Computed values

Formula; Space group; System; Functional; Remark; Result
wurtzite GaN; P63mc; Si on N's site, charge 0, Cs but nearly C3v symmetry, local vibrational mode: the 2nd highest of 3, in a phonon gap; HSE06 at r²SCAN's lattice; its lab check passed, but had no case like this; harmonic vibrational frequency 459 cm^-1
alpha-Al2O3; R-3c; vacancy of Al next to interstitial H, charge -2, C1 symmetry, local vibrational mode: the 2nd highest of 3, a bend or wag of H across its bond to O; PBEsol at r²SCAN's lattice; -; harmonic vibrational frequency 1037 cm^-1
β-Si3N4(0001) with 6.0 Si-H and 6.0 NH per nm²; -; "band of the bend of SiH bonded to three N (the lower in wavenumber of 2 such; 15 modes per cell), 1.5 nm² cell"; rev-vdW-DF2; such values missed their lab check in r2SCAN+rVV10; intensity-weighted centroid of the harmonic frequencies 824 cm^-1
4H-SiC(0001) with 1 ML of H atop the surface Si atoms; -; band of the symmetric Si-C stretch of CH3 bonded to Si (one mode per cell) at the reacting site after the step Si-H* + SiMe3(NMe2) → Si-SiMe3* + HNMe2, 1.0 nm² cell; rev-vdW-DF2; the product may have lower forms; harmonic frequency 621 cm^-1
a-SiO2 terminated by OH at an areal density of 4.1 nm⁻²; -; "band of the bend of OH bonded to Si (the lower in wavenumber of 2 such; one mode per cell) at the reacting site before the step O-H* + O-Hf(C5H5)(NMe2)2* → (O)2Hf(C5H5)(NMe2)* + HNMe2 (earlier: HfCp(NMe2)3 binds at O-H and loses NMe2 as HNMe2), 1.5 nm² cell"; r²SCAN+rVV10; "such values missed their lab check in r2SCAN+rVV10; one small patch, and a learned potential made the glass"; "harmonic frequency 1059 cm^-1; harmonic frequency of the deuterated isotopologue (D replacing H) 792 cm^-1"
diamond cubic elemental silicon; -; H–vacancy defect pair (H_i–V_Si), charge 0, Cs symmetry, local vibrational mode: the 3rd highest of 3, a bend or wag of H across its bond to Si; PBEsol at r²SCAN's lattice; -; harmonic vibrational frequency (64-site supercell, single k-point) 515 cm^-1
AlN(10-10) passivated with one NH2 group on every outermost Al and one H atom on every outermost N; -; "band of the rock of CH3 bonded to Si (mixed with the antisymmetric Si-C stretch of CH3 bonded to Si; the 3rd highest in wavenumber of 3 such; 2 modes per cell) at the reacting site after the step N-H* + SiMe3(NMe2) → N-SiMe3* + HNMe2, 0.9 nm² cell"; rev-vdW-DF2; the product may have lower forms; intensity-weighted centroid of the harmonic frequencies 656 cm^-1
monoclinic hafnium dioxide; P21/c; W–C defect pair (W_Hf–C_O), charge -1, at a 4-fold site of O, C1 symmetry, local vibrational mode: the only one, mainly a stretch of W-C; r2SCAN meta-GGA; its lab check passed, but had no case like this; "harmonic vibrational frequency 981 cm^-1; harmonic vibrational wavenumber after ¹²C → ¹³C isotopic substitution of the defect's C 947 cm^-1"
OH/H-terminated Ge(100)-(2×1) (one of each per dimer, all OH on the same side of the dimer row); -; "band of the antisymmetric C-H stretch of CH3 bonded to N (the highest in wavenumber of 3 such; one mode per cell) at the reacting site after the step O-H* + Hf(NEtMe)4 → O-Hf(NEtMe)3* + HNEtMe, 1.3 nm² cell"; DFT (PBEsol); the product may have lower forms; harmonic frequency 3024 cm^-1
gaseous BHF⁻; -; singlet, anion of: fluorohydridoboron; ωB97X-D3(BJ); -; "harmonic vibrational frequency of mode 1 of 3 (ascending order) 982 cm^-1; harmonic vibrational frequency of mode 2 of 3 (ascending order) 1093 cm^-1; harmonic vibrational frequency of mode 3 of 3 (ascending order) 1973 cm^-1"
cubic indium sesquioxide; -; Si–N defect pair (Si_In–N_O), charge +3, C1 symmetry, local vibrational mode: the highest of 6, mainly a stretch of O-N; PBEsol at r²SCAN's lattice; its lab check passed, but had no case like this; harmonic vibrational frequency 1092 cm^-1